DFT results

Ge(100)-(2×1), with one H on each dimer atom, etch step I(g) → I (on its neighbour Ge), with the surface's Ge-Ge (the named bond) parted, and Ge-H formed (the first reaction of I• near the Ge-Ge dimer bond of (*Ge)2(*GeH)GeI), 1.28 nm² cell by rev-vdW-DF2//r2SCAN+rVV10 (remark: not checked against measurements; the radical is already chemically bound; without the halogen atom's spin-orbit coupling) -> reactant adsorption energy before reaction (negative means binding) -1.07 eV
clean AlN(000-1)-(2×2) with Al adatoms, reaction SiH2Cl2(g) → SiH2Cl* + Cl* (dissociative adsorption; SiH2Cl goes to the N rest atom and Cl to the Al adatom) at an adatom and the nearest rest atom (bare Al and bare N), 1.00 nm² simulation cell by ωB97M-V//r2SCAN+rVV10 (remark: not checked against measurements) -> reactant adsorption energy (negative if bound) -1.26 eV, reaction energy relative to the separated reactants -4.62 eV